| compound | method | remark | thermochemical threshold E_th(0 K) [eV] |
|---|---|---|---|
| the gas-phase dissociative electron attachment e⁻ + IrMeCl3 → IrCl3⁻ + CH3 | r2SCAN-D4//ωB97X-D3(BJ) | not checked against measurements; a ground state's spin is unsure | -0.91 |
| the gas-phase dissociative ionization e⁻ + CF2Cl2 → CF2Cl⁺ + Cl + 2 e⁻ | B2GP-PLYP-D3(BJ)//ωB97X-D3(BJ) | this method's mean absolute error is over its lab check's limit | 11.83 |
| dissociative attachment of a free electron to AlHI2 (gas phase, products AlHI⁻ and I) | ωB97M-V//ωB97X-D3(BJ) | not checked against measurements | 1.51 |
| gas-phase dissociative electron attachment e⁻ + BiPh2 → BiPh + Ph⁻ | ωB97M-V//ωB97X-D3(BJ) | not checked against measurements | 1.15 |
| the gas-phase dissociative electron attachment e⁻ + TaF4(SMe) → TaF4 + SMe⁻ | r2SCAN-D4//ωB97X-D3(BJ) | not checked against measurements | 1.60 |
| gas-phase dissociative ionization e⁻ + InMe(tBu) → InMe⁺ + tBu + 2 e⁻ | PBE0-D3(BJ)//ωB97X-D3(BJ) | not checked against measurements | 7.90 |
| dissociative electron capture by gaseous Zr(NH2)4 to form the Zr(NH2)3⁻ anion and neutral NH2 | ωB97M-V//ωB97X-D3(BJ) | not checked against measurements | 4.19 |
| the gas-phase dissociative ionization e⁻ + Ti(OH)4 → Ti(OH)3⁺ + OH + 2 e⁻ | r2SCAN-D4//ωB97X-D3(BJ) | not checked against measurements | 11.79 |
| dissociative electron attachment to gas-phase SnF3Br yielding F⁻ and SnF2Br | B2GP-PLYP-D3(BJ)//ωB97X-D3(BJ) | not checked against measurements | 1.15 |
| formation of the YCl2(OH2)⁺/Cl⁻ ion pair in electron collisions with free YCl3(OH2) molecules | B2GP-PLYP-D3(BJ)//ωB97X-D3(BJ) | not checked against measurements | 7.77 |
| dissociative electron attachment to gas-phase HfS2 yielding S⁻ and HfS | r2SCAN-D4//ωB97X-D3(BJ) | not checked against measurements | 2.98 |
| the gas-phase dissociative electron attachment e⁻ + ZrHCl2 → ZrHCl⁻ + Cl | CCSD(T)//ωB97X-D3(BJ) | not checked against measurements | 4.17 |